First-principles data

## Co2NbTa3W2 (space group Pmm2)
MACE-MPA-0 (machine-learned potential) results
remark: without LO-TO splitting
highest optical phonon frequency at Γ: 177 cm^-1

## UAs (space group P63/mmc), started as NiAs type
LDA results
remark: without LO-TO splitting
highest optical phonon frequency at Γ: 192 cm^-1